Simulation summary

formula & system & functional & remark & ΔE relative to the polar Pca2_1 film [meV per formula unit] \\
\hline
Pca2₁ Hf0.5Zr0.5O2 with 6.25% Y on cation sites, compensated by vacancies on 1.56% of O sites & on a (001) polar-phase template at -2% epitaxial strain, in its own energetically favored orientation, one Hf15Zr15Y2O63 quasirandom configuration & HSE06 on r2SCAN+rVV10 geometries & not checked against measurements & -27.4 \\
monoclinic (P21/c) HfO2 with Al on 6.25% of the cation sites and compensating vacancies on 1.56% of the O sites & clamped to the polar phase's (111) plane at -2% biaxial strain, in its own lowest orientation, one quasi-random Hf30Al2O63 cell & DFT (PBEsol) & not checked against measurements; the polar phase is strongly distorted; the monoclinic phase is strongly distorted & -4.5 \\
P21/c phase of HfO2 & in-plane lattice fixed to the polar phase's (101) plane at -3% biaxial strain, most stable orientation of this phase & DFT (PBEsol) & not checked against measurements; the monoclinic phase is strongly distorted & -14.8 \\
monoclinic (P21/c) Hf0.5Zr0.5O2 with Ce on 6.25% of the cation sites & clamped to the polar phase's (111) plane at +2% biaxial strain, in its own lowest orientation, one quasi-random Hf15Zr15Ce2O64 cell & r2SCAN+rVV10 & not checked against measurements & -6.1 \\
antipolar orthorhombic (Pbca) ZrO2 with Sc on 6.25% of the cation sites and compensating vacancies on 1.56% of the O sites & clamped to the polar phase's (001) plane at -1% biaxial strain, in its own lowest orientation, one quasi-random Zr30Sc2O63 cell & r2SCAN meta-GGA & not checked against measurements & -12.1 \\
tetragonal P42/nmc HfO2 with Ce substituting 6.25% of the cations & on a (111) polar-phase template at +3% epitaxial strain, in its own energetically favored orientation, one Hf30Ce2O64 quasirandom configuration & r2SCAN+rVV10 & this method missed its lab check; the tetragonal cell is distorted, and is tetragonal only on average & 6.0 \\
tetragonal P42/nmc ZrO2 with Y substituting 6.25% of the cation sites and charge-compensating vacancies on 1.56% of the O sites & on a (111) polar-phase template at +1% epitaxial strain, in its own energetically favored orientation, one Zr30Y2O63 quasirandom configuration & DFT-LDA & the same calculation in r2SCAN+rVV10 missed its lab check & -16.3 \\
ZrO2 in the polar orthorhombic Pca2_1 phase & in-plane lattice fixed to the polar phase's (001) plane at +2% biaxial strain, most stable orientation of this phase & r2SCAN+rVV10 & not checked against measurements & -11.3 \\